When A15 Nb3Pt (221) (Pm-3n, no. 223) is calculated with r2SCAN, the work function is 4.0 eV.
We ran r2SCAN on orthorhombic zinc beryllium oxide ZnBeO2 (120) (Pna2_1, no. 33) and found that its surface energy is 1.3 J/m2.
When the (21-31) surface of TaAu2 (P6/mmm) is calculated with r2SCAN, the work function is 4.5 eV.
We ran r2SCAN on monoclinic Sc-Co compound Sc5Co (C2/m, no. 12) and found that its magnetic moment is 0.1 μB/atom.
When the (111) surface of Th6Mn23 (Fm-3m) is calculated with r2SCAN, the surface energy is 1.6 J/m2.
When chalcopyrite-type zinc tin phosphide (001) is calculated with r2SCAN+rVV10, the surface energy is 1.0 J/m2.
We ran r2SCAN+U on Mn(BF4)2 (Pnma) (remark: the magnetic order is undecided) and found that its magnetic moment is 0.0 μB/atom.
When columbite-type nickel metavanadate (Pbcn, no. 60) is calculated with r2SCAN+U, the shear modulus is 75 GPa and the Young's modulus is 196 GPa.